The reaction OH* + aniline → NHPh* + H2O on amorphous InGaZnO₄ with 6.9 OH/nm² (1.16 nm² surface unit cell) was studied in r2SCAN+rVV10 (remark: one patch of a glass that a learned potential made; other bonds change too; the slab has a lower form), where its length of the new Ga-N bond in the product equals 1.86 Å.
The reaction N-H* + GaMe3 → N-GaMe2* + CH4 (first ligand exchange) on β-Si₃N₄(0001) surface with 6.0 NH₂/nm² and 6.0 NH/nm² (surface cell area 1.50 nm²) was studied in r2SCAN+rVV10, where its length of the new Ga-N bond in the product equals 1.82 Å.
Within r2SCAN+rVV10, the reaction GaCl3(g) → GaCl2* + Cl* (dissociative adsorption; GaCl2 goes to the N atom and Cl to the Al atom) at two bonded surface atoms (bare Al and bare N) on clean AlN (101̄0) facet (surface cell area 1.23 nm²) is found to have a length of the new Ga-N bond in the product of 1.97 Å and a length of the new Cl-Al bond in the product of 2.29 Å.